Computed values

Na(110)/ZrSi<sub>2</sub>(001) interface by r²SCAN+rVV10 => interfacial separation 2.39 angstrom
tetragonal La<sub>2</sub>Pd<sub>2</sub>O<sub>5</sub>(110) on a monoclinic SrAl<sub>4</sub>O<sub>7</sub>(100) substrate by r²SCAN+rVV10 => work per unit area to separate the interface into two free surfaces 1.49 J m⁻², shortest interfacial contact distance 2.32 angstrom, potential step due to the interface dipole 0.44 eV
tetragonal MoSi<sub>2</sub>(001) on a trigonal Rb<sub>2</sub>PtC<sub>2</sub>(10-10) substrate by r²SCAN+rVV10 (remark: this method failed a lab check: work of separation) => work per unit area to separate the interface into two free surfaces 0.44 J m⁻²
cubic SiGe(110)/tetragonal AlGaAs<sub>2</sub>(100) [zincblende (110)], fit 3 by HSE06 (remark: this method missed its lab check) => valence band offset E<sub>v</sub>(film) − E<sub>v</sub>(substrate) 0.52 eV, conduction band offset E<sub>c</sub>(film) − E<sub>c</sub>(substrate) -0.22 eV